Simulation summary

EAM (force field) predicts that Ti2W10Al3Cu (Fmm2) (+3% biaxial strain in the (001) plane) has a strain energy per atom of 43.84 meV per atom and a half-trace of the in-plane stress tensor (compression negative) of 13.58 GPa.
PET-OMAD-S (machine-learned potential) predicts that rhombohedral Hf₃ZrCN₂ (R3m, rhombohedral) (+4.5% uniaxial deformation along [112̄0], cell otherwise fixed) has a strain energy per atom of 27.25 meV per atom and a uniaxial stress (tension positive) of 13.87 GPa.
r2SCAN meta-GGA predicts that orthorhombic Ti₂N₂S (Cmc2₁, orthorhombic) (uniaxial strain ε = -1% along [001]) has a strain energy per atom of 0.448 meV per atom and a uniaxial stress (tension positive) of -0.769 GPa.
GGA-PBEsol gives monoclinic ordered HgS₀.₆Se₀.₄ (Cm, monoclinic) (uniaxial strain ε = +0.8% along [010]) a strain energy per atom of 0.218 meV per atom and a uniaxial stress (tension positive) of 0.341 GPa.
PET-MAD-S 1.6 (machine-learned potential) predicts that a sheet of WMo₂ReS₈ (-2% uniaxial strain along the shortest lattice vector) has a strain energy per atom of 4.163 meV per atom and a 2D uniaxial stress σ (positive in tension) of -2.325 N/m.
PET-OMAD-S+D3(BJ) (machine-learned potential) predicts that tausonite (SrTiO₃) (strained +4.5% in shear between [001] and [110]) has a strain energy per atom of 8.449 meV per atom and a shear stress τ of 5.207 GPa.
PET-MAD-S 1.6 (machine-learned potential) predicts that Nb4InGaC2 (P-6m2) (-1.6% biaxial strain in the (0001) plane) has a strain energy per atom of 6.584 meV per atom and a half-trace of the in-plane stress tensor (compression negative) of -4.479 GPa.
SevenNet-0 (machine-learned potential) predicts that monoclinic Sc₄ZrO (C2/c, monoclinic) (+4.5% uniaxial deformation along [100], cell otherwise fixed) has a strain energy per atom of 8.242 meV per atom and a uniaxial stress (tension positive) of 2.082 GPa.
GGA-PBEsol gives monoclinic KRbCd₂Ir₂Cl₁₂ (C2, monoclinic) (+2% uniaxial deformation along [100], cell otherwise fixed) a strain energy per atom of 0.365 meV per atom and a uniaxial stress (tension positive) of 0.388 GPa.
SevenNet-l3i5 (machine-learned potential) predicts that monoclinic Pb₆S₅Se (C2/m, monoclinic) (uniaxial strain ε = -1.6% along [100]) has a strain energy per atom of 1.079 meV per atom and a uniaxial stress (tension positive) of -0.774 GPa.
PET-MAD-S 1.6 (machine-learned potential) gives tetragonal Ca₃ScAu₄ (P4/mmm, tetragonal) (-4.5% (001) biaxial strain) a strain energy per atom of 28.01 meV per atom and a half-trace of the in-plane stress tensor (compression negative) of -4.407 GPa.
PET-OMAD-S (machine-learned potential) gives monoclinic La₄As₂SbBi (P2/m, monoclinic) (uniaxial strain ε = +1.2% along [100]) a strain energy per atom of 0.566 meV per atom and a uniaxial stress (tension positive) of 0.498 GPa.
PET-MAD-S 1.6 (machine-learned potential) predicts that orthorhombic V₅Si (Cmmm, orthorhombic) (-1% (001) biaxial strain) has a strain energy per atom of 2.807 meV per atom and a half-trace of the in-plane stress tensor (compression negative) of -3.484 GPa.
DFT-LDA predicts that rhombohedral In₄Te₂SeS (R3m, rhombohedral) (+1.5% (0001) biaxial strain) has a strain energy per atom of 2.694 meV per atom and a half-trace of the in-plane stress tensor (compression negative) of 0.930 GPa.
PET-MAD-S 1.6 (machine-learned potential) predicts that Cr6Al2GaB6 (C2/m) (+3% biaxial strain in the (100) plane) has a strain energy per atom of 23.41 meV per atom and a half-trace of the in-plane stress tensor (compression negative) of 12.71 GPa.
r2SCAN meta-GGA gives hexagonal Lu₃O (P6₃/mcm, hexagonal) (-1.6% (101̄0) biaxial strain) (remark: doubtful) a strain energy per atom of 5.218 meV per atom.